Calculated properties

Calculations on PbMg₂Cl₆ (P3̄1m) (+1.5% biaxial strain in the (0001) plane) with HSE06 yield an atomic volume of 25.7 Å3/atom.

Calculations on CsGeBiI6 (P-31m) with HSE06 yield an atomic volume of 50.0 Å3/atom.